Calculated properties

| Crystal | Symmetry | System | Functional | Remark | Result |
|---|---|---|---|---|---|
| orthorhombic RbSc$_{2}$F$_{7}$ | Cmmm | - | DFT-HSE06 | doubtful: it includes the strain energy of another functional's geometry | formation energy -3.96 eV per atom |
| trigonal ordered Hf$_{0.6}$Zr$_{0.4}$S$_{0.2}$Se$_{1.8}$ | P3m1 | bismuth on the selenium site (site 1 of 9), on 1 of 36 sublattice sites | DFT-r2SCAN | doubtful: the moment doesn't fit the electron count, so bands are partly filled on this k-mesh | net magnetic moment of the simulation cell (spin only) 0.556 Bohr magnetons; maximum spin magnetic moment on a single atom 0.198 Bohr magnetons |
| cubic Fe$_{4}$PtPd | F$\bar{4}$3m | - | DFT-HSE06 | - | near-Fermi-level density of states (DOS, window half-width ≈ 0.4 eV) 0.383 states/eV per atom; spin polarization near the Fermi level -41.61 %; maximum spin magnetic moment on a single atom 3.148 Bohr magnetons |
| tetragonal YPt$_{5}$As | P4/mmm | neutral platinum on the arsenic site, 28 atoms per supercell | DFT-HSE06 | - | near-Fermi-level density of states (DOS, window half-width ≈ 0.4 eV) 0.296 states/eV per atom |
| monoclinic Sr$_{4}$Pt$_{2}$Cu$_{6}$PbAs$_{7}$ | Cm | distant dopant pair | DFT-PBEsol | doubtful: the cells may differ in a second way, such as a distortion that only some of them made, so their differences needn't come from the stated change | defect pairing energy (negative when pairing is favourable) -0.216 eV |
| hexagonal Mg$_{6}$CoSn$_{2}$ | P$\bar{6}$2m | gold on the magnesium site (13-fold site), on 1 of 18 sublattice sites | DFT-r2SCAN | - | substitution energy -0.18 eV |
| monoclinic GaB$_{4}$As$_{5}$ | Cm | zinc on the gallium site, on 1 of 5 sublattice sites | DFT-PBEsol | doubtful: the moment doesn't fit the electron count, so bands are partly filled on this k-mesh | net magnetic moment of the simulation cell (spin only) 0.655 Bohr magnetons; maximum spin magnetic moment on a single atom 0.063 Bohr magnetons |
| VPd12 | Im-3 | Pt substituting for Pd, 8.33% Pt | r²SCAN+SOC | - | near-Fermi-level density of states (DOS, window half-width ≈ 0.4 eV) 1.147 states/eV per atom |